{"compound": "Co₃CuGa₄", "space_group": "P4/mmm", "method": "r2SCAN+rVV10", "largest local moment [μB]": 0.80, "volume magnetization μ_0M [T]": 0.00, "spin polarization ratio at the Fermi energy (absolute value) [%]": 0.00}
{"compound": "Ba₆Mg₂CrTaMo₂O₁₈", "space_group": "Immm", "method": "r2SCAN+U", "largest local moment [μB]": 2.42, "volume magnetization μ_0M [T]": 0.00, "energy gain of the FM state over the most stable alternative spin configuration [meV per magnetic atom]": -7}
{"compound": "MnPtAl", "space_group": "P6₃/mmc", "method": "r²SCAN", "largest local moment [μB]": 3.96, "volume magnetization μ_0M [T]": 1.05, "spin polarization ratio at the Fermi energy (absolute value) [%]": 1, "energy gain of the FM state over the most stable alternative spin configuration [meV per magnetic atom]": 5}
{"compound": "Ru₃Nb₅O₁₆", "space_group": "Cmm2", "method": "r²SCAN", "remark": "the magnetic order is undecided", "largest local moment [μB]": 0.42, "volume magnetization μ_0M [T]": 0.04, "spin polarization ratio at the Fermi energy (absolute value) [%]": 100, "energy gain of the FM state over the most stable alternative spin configuration [meV per magnetic atom]": 0.0}
{"compound": "SnMoO₃", "space_group": "R3̄", "method": "r²SCAN", "largest local moment [μB]": 0.65, "volume magnetization μ_0M [T]": 0.00, "spin polarization ratio at the Fermi energy (absolute value) [%]": 0.00, "energy gain of the FM state over the most stable alternative spin configuration [meV per magnetic atom]": -13}
{"compound": "YNi6Pt24Pb", "space_group": "P4/mmm", "method": "r²SCAN", "remark": "the magnetic order is undecided", "largest local moment [μB]": 1.24, "volume magnetization μ_0M [T]": 0.27, "spin polarization ratio at the Fermi energy (absolute value) [%]": 4}
{"compound": "Y₁₁ThTa₃TcO₂₈", "space_group": "P2", "method": "PBE0", "remark": "the magnetic order is undecided", "largest local moment [μB]": 1.78, "volume magnetization μ_0M [T]": 0.06}
{"compound": "Ti₈Ru₁₃Ge₇", "space_group": "P1̄", "method": "r²SCAN", "largest local moment [μB]": 1.09, "volume magnetization μ_0M [T]": 0.00, "spin polarization ratio at the Fermi energy (absolute value) [%]": 0.00, "energy gain of the FM state over the most stable alternative spin configuration [meV per magnetic atom]": -7}